First-principles data

At the r²SCAN level, MgRh6Zn5 (Immm, orthorhombic) shows a ρλ along the worst axis of 8.71 ×10⁻¹⁶ Ω m².
At the r²SCAN level, ScMg2Rh2 (Cmmm, orthorhombic) shows a ρλ along the worst axis of 20.7 ×10⁻¹⁶ Ω m².